Computed values

formula & symmetry & functional & result \\
\hline
Mg$_{2}$Pd$_{5}$SnSi$_{2}$ & P4/mbm & r²SCAN & worst-axis resistivity scaling figure of merit ρ$_{0}$ × λ 22.9 ×10⁻¹⁶ Ω m² \\
SrCaAuAl & Amm2 & r²SCAN & average atomic basin volume of strontium from Bader analysis 22.3 Å3; average atomic basin volume of calcium from Bader analysis 17.4 Å3; average atomic basin volume of gold from Bader analysis 45.2 Å3; average atomic basin volume of aluminum from Bader analysis 32.3 Å3 \\
BaBe$_{2}$(AsO$_{4}$)$_{2}$ & P$\bar{3}$m1 & r²SCAN shifted to the HSE06 gap & RI at 589 nm (polarization ⊥ c) 1.65; refractive index for 589 nm light polarised parallel to the c-axis 1.67 \\
Zr2IrPdCu2Al2 & P-4m2 & r²SCAN & abs(C$_{Q}$) for Pd 18.9 MHz; frequency of the uppermost Pd NQR line 5.66 MHz; principal EFG component V$_{zz}$ at the Al site 0.27 ×10²¹ V/m²; (V$_{xx}$ − V$_{yy}$)/V$_{zz}$ at the Al site 0.68; abs(C$_{Q}$) for Al 0.956 MHz; frequency of the uppermost Al NQR line 0.267 MHz \\